Simulation summary

HISS run on ordered Hf0.5Zr0.5O2 in Pc, S atom occupying an O lattice site, on the O sublattice with 2 Hf and 1 Zr neighbours, average bond length 2.11 Å, total magnetization 0 μB for q = +4 and 1 μB for q = +3, in a metastable structure at q = +4 (remark: it has rearranged away from the named sites; one charge is never the lowest (negative U); such values missed their lab check) finished: lattice relaxation energy in charge state +4, starting from the relaxed structure of charge state +3 = 2.48 eV, mean number of phonons emitted (Huang–Rhys factor) on relaxing in charge state +4 from the charge +3 geometry = 48, effective phonon energy at charge +4, +4/+3 configuration coordinate = 49 meV, lattice relaxation energy in charge state +3, starting from the relaxed structure of charge state +4 = 1.90 eV, mean number of phonons emitted (Huang–Rhys factor) on relaxing in charge state +3 from the charge +4 geometry = 55, effective phonon energy at charge +3, +4/+3 configuration coordinate = 31 meV
HSE run on β-Si3N4 in P63/m, P on Si's site next to interstitial O, net spin 0 μB at charge +1 and 1 μB at charge 0, in a metastable form at charge +1 (remark: it has rearranged away from the named sites; the pair isn't bound at some charges; such values missed their lab check) finished: lattice relaxation energy in charge state 0, starting from the relaxed structure of charge state +1 = 3.93 eV
HISS run on A-type lanthanum(III) oxide, Co atom occupying a La lattice site, net magnetization 2 μB (q = -2), 1 μB (q = -3) (remark: it has rearranged away from the named sites; a lower electronic state was found; such values missed their lab check) finished: lattice relaxation energy in charge state -2, starting from the relaxed structure of charge state -3 = 1.17 eV, mean number of phonons emitted (Huang–Rhys factor) on relaxing in charge state -2 from the charge -3 geometry = 41, effective phonon energy at charge -2, -2/-3 configuration coordinate = 24 meV, lattice relaxation energy in charge state -3, starting from the relaxed structure of charge state -2 = 1.09 eV, mean number of phonons emitted (Huang–Rhys factor) on relaxing in charge state -3 from the charge -2 geometry = 35, effective phonon energy at charge -3, -2/-3 configuration coordinate = 26 meV
HSE run on theta-aluminium oxide in C2/m, Si atom occupying an Al lattice site, at the Al site with 4 O neighbors (average distance 1.77 Å), spin moment 1 μB in the 0 charge state and 0 μB in the -1 charge state (remark: one charge is never the lowest (negative U); such values missed their lab check) finished: lattice relaxation energy in charge state 0, starting from the relaxed structure of charge state -1 = 1.94 eV, mean number of phonons emitted (Huang–Rhys factor) on relaxing in charge state 0 from the charge -1 geometry = 27, effective phonon energy at charge 0, 0/-1 configuration coordinate = 66 meV, effective phonon energy at charge -1, 0/-1 configuration coordinate = 69 meV, emission FWHM at 0 K for hole capture in charge state -1 = 0.90 eV